First-principles data

When Sc2TiPd3 (Cmmm) is calculated with r²SCAN, the free-carrier plasma energy without interband screening is 4.50 eV, the minimum unscreened plasma energy over polarizations is 3.23 eV, the position of the lowest plasmon resonance is 10.90 eV, the plasmonic figure of merit −ε′/ε″ at 633 nm is 0.53, the solar absorptance of an opaque sample is 43 % and the VLT (10 nm film) is 48 %.

When AgIrMg<sub>3</sub> (Cmcm, No. 63) is calculated with r²SCAN, the free-carrier plasma energy without interband screening is 5.34 eV, the minimum unscreened plasma energy over polarizations is 4.49 eV, the position of the lowest plasmon resonance is 12.03 eV, the plasmonic figure of merit −ε′/ε″ at 633 nm is 0.74, the solar absorptance of an opaque sample is 32 % and the VLT (10 nm film) is 35 %.

We ran r²SCAN on NbWIr2 (Pmmm) and found that its free-carrier plasma energy without interband screening is 7.60 eV, its minimum unscreened plasma energy over polarizations is 7.38 eV, its position of the lowest plasmon resonance is 13.77 eV, its solar absorptance of an opaque sample is 37 %, its VLT (10 nm film) is 13 % and its energy width ΔE of the hyperbolic window is 0.00 eV.

When Ca3NiSn4 (Pmmn) is calculated with r²SCAN, the free-carrier plasma energy without interband screening is 2.95 eV, the minimum unscreened plasma energy over polarizations is 2.58 eV, the position of the lowest plasmon resonance is 12.62 eV, the solar absorptance of an opaque sample is 45 %, the VLT (10 nm film) is 27 % and the energy width ΔE of the hyperbolic window is 0.00 eV.